Simulation summary

Q: What does HISS give for F on O's site in amorphous In-Ga-Zn oxide (In:Ga:Zn = 1:3:6) (at an O site originally bonded to Zn at 1.92 Å, Zn at 1.97 Å, Ga at 2.03 Å, In at 2.23 Å) (remark: a learned potential made the glass; not checked against measurements; one site in one model; the ion has left its site, so it's more like an interstitial near a neutral vacancy; a lower form of another sort isn't counted)?
A: The (1-/1+) level's depth below the conduction band minimum is -0.07 eV.

Task: estimate the HSE06 (relaxed in HSE06) result for O at an interstitial site in amorphous In-Ga oxide (In:Ga = 2:1 at. ratio) (site that forms a peroxide in charge state 0, with O–In bond lengths of 2.14 and 2.15 Å for one O and 2.27, 2.28 and 2.63 Å for the other) (remark: a learned potential made the glass; not checked against measurements, and a related check on crystals missed; the RPA puts such levels lower in energy; one site in one model; includes a lasting rearrangement of the glass).
Answer: (2-/0) level's depth below the conduction band minimum 0.54 eV

Q: What does r2SCAN give for H at an interstitial site in a-InGaZnO4 (independent structural model 8 with 168 atoms) (remark: a learned potential made the glass; not checked against measurements; the RPA puts such levels lower in energy)?
A: The charge transition level ε(+1/-1) below the CBM using the lowest-energy site of each charge state (-1 state restricted to the hydride) is -1.06 eV.

Q: What does HSE06 (relaxed in HSE06) give for interstitial molecular O2 in amorphous indium zinc oxide (In:Zn = 5:1) (at the edge of a void, where it stays an S = 1 O2 molecule at net charge 0, one O with no metal neighbor and the other attached to In at 2.46 Å) (remark: a learned potential made the glass; not checked against measurements, and a related check on crystals missed; one site in one model)?
A: The (2-/0) level's depth below the conduction band minimum is 0.29 eV, the (1-/0) level's depth below the conduction band minimum is 0.56 eV and the (2-/1-) level's depth below the conduction band minimum is 0.01 eV.